First-principles data

According to MACE-MPA-0 (machine-learned potential), BaMgAu2 [R-3m] (remark: without LO-TO splitting) has a highest Γ-point phonon frequency of 226 cm⁻¹.